Simulation summary

Cs2SiF6 in Fm-3m, on the lattice of Cs2RuF6 by r2SCAN -> avg. NN distance rNN 2.044 Å, average distance from the Si site to its 6 nearest neighbors 1.706 Å
Al7As3Sb4 in R3, #146, cell parameters taken from Ga7As3Sb4 by r2SCAN -> avg. NN distance rNN 2.525 Å, average distance from the Al site to its 4 nearest neighbors 2.573 Å
Rh7Ag in Fm-3m, #225, (001) in-plane biaxial strain of +2.4%, no out-of-plane cell relaxation by r2SCAN -> avg. NN distance rNN 2.745 Å, shortest center-to-vertex distance in the Rh coordination polyhedron 2.745 Å, longest Rh bond length in the first coordination shell 2.777 Å
Cd5Hg2S7 in R3m, #160, cell parameters taken from Cd5Hg2Se7 by HSE06 -> avg. NN distance rNN 2.664 Å, average distance from the S site to its 4 nearest neighbors 2.665 Å
Zr2AgAuCd4 in Amm2, #38, cell parameters taken from Zr2AgAuZn4 by r2SCAN -> avg. NN distance rNN 2.751 Å, average distance from the Cd site to its 11 nearest neighbors 2.848 Å
CrFe5Al4 in P4/mmm, #123, +2.25% axial strain along [001] at fixed cross-section by PBEsol -> avg. NN distance rNN 2.445 Å, shortest center-to-vertex distance in the Al coordination polyhedron 2.460 Å, longest Al bond length in the first coordination shell 2.915 Å
Hf2Fe7 in C2/m, +1.12% shear strain between [100] and [010] by r2SCAN -> avg. NN distance rNN 2.518 Å, shortest center-to-vertex distance in the Fe coordination polyhedron 2.402 Å, longest Fe bond length in the first coordination shell 2.871 Å
PdNiSn4 in P4/mmm, +2.25% uniaxial strain along [001], other dimensions held by r2SCAN -> avg. NN distance rNN 2.751 Å, shortest center-to-vertex distance in the Sn coordination polyhedron 2.738 Å, longest Sn bond length in the first coordination shell 3.413 Å
SnTi2Te3Se3 in P3m1, #156, cell parameters taken from SnPd2Te3Se3 by rev-vdW-DF2 -> avg. NN distance rNN 2.696 Å, average distance from the Ti site to its 6 nearest neighbors 2.688 Å
SmB5C in P4mm, #99, (001) in-plane biaxial strain of +1%, no out-of-plane cell relaxation by PBEsol -> avg. NN distance rNN 1.805 Å, shortest center-to-vertex distance in the C coordination polyhedron 1.541 Å, longest C bond length in the first coordination shell 1.677 Å
BaIr2BAs in I4mm, #107, sheared by +5.4% between the [110] and [001] axes by r2SCAN -> avg. NN distance rNN 2.418 Å, shortest center-to-vertex distance in the As coordination polyhedron 2.446 Å, longest As bond length in the first coordination shell 2.461 Å
Zr2GeP3 in P-4m2, #115, cell parameters taken from Zr2GeAs3 by r2SCAN -> avg. NN distance rNN 2.721 Å, average P-site bond length (first coordination sphere) 2.940 Å
TiTaRu2Ga4 in P4mm, #99, cell parameters taken from TiTaRu2Al4 by r2SCAN -> avg. NN distance rNN 2.678 Å, average Ga-site bond length (first coordination sphere) 2.874 Å
In4BAs3Sb2 in Cm, +2% biaxial strain in the (001) plane, other dimensions held by r2SCAN -> avg. NN distance rNN 2.499 Å, shortest center-to-vertex distance in the Sb coordination polyhedron 2.340 Å, longest Sb bond length in the first coordination shell 2.508 Å
BaZrF6 in Fm-3m, #225, (110) in-plane biaxial strain of -2.25%, no out-of-plane cell relaxation by HSE06 -> avg. NN distance rNN 2.064 Å, shortest center-to-vertex distance in the Ba coordination polyhedron 2.507 Å, longest Ba bond length in the first coordination shell 2.551 Å
TiNi6Ga in P4/mmm, #123, cell parameters taken from CoNi6Ga by r2SCAN -> avg. NN distance rNN 2.479 Å, average distance from the Ti site to its 12 nearest neighbors 2.492 Å
KMg2F5 in Immm, #71, cell parameters taken from KCd2F5 by r2SCAN -> avg. NN distance rNN 2.223 Å, average distance from the Mg site to its 7 nearest neighbors 2.230 Å
Y2CoReCSi2 in Cm, #8, cell parameters taken from Y2CoMnCSi2 by r2SCAN -> avg. NN distance rNN 2.172 Å, average Re-site bond length (first coordination sphere) 1.875 Å
Ti4RuCo4Ni in P4/mmm, #123, (001) in-plane biaxial strain of +1.5%, no out-of-plane cell relaxation by r2SCAN -> avg. NN distance rNN 2.531 Å, shortest center-to-vertex distance in the Ru coordination polyhedron 2.662 Å, longest Ru bond length in the first coordination shell 3.060 Å
Cr8N in P42/mnm, #136, cell parameters taken from V8N by PBEsol -> avg. NN distance rNN 2.167 Å, average Cr-site bond length (first coordination sphere) 2.479 Å
romarchite (SnO), sheared by +2.4% between the [001] and [110] axes by r2SCAN+D3(BJ) -> avg. NN distance rNN 2.215 Å, shortest center-to-vertex distance in the O coordination polyhedron 2.215 Å, longest O bond length in the first coordination shell 2.218 Å
Nb2TaVGe2 in Immm, #71, cell parameters taken from Zr2TaVGe2 by r2SCAN -> avg. NN distance rNN 2.716 Å, average distance from the Nb site to its 5 nearest neighbors 2.760 Å
PbFI, sheet, +2% uniaxial strain in its plane, at right angles to a shortest lattice vector, other dimensions held by PBEsol -> avg. NN distance rNN 2.800 Å, vertical distance between the top and bottom atoms 6.036 Å, shortest center-to-vertex distance in the F coordination polyhedron 2.527 Å, longest F bond length in the first coordination shell 2.555 Å
Nb2TaMo in Fm-3m, #225, cell parameters taken from Nb2WMo by PBEsol -> avg. NN distance rNN 2.771 Å, average distance from the Ta site to its 8 nearest neighbors 2.771 Å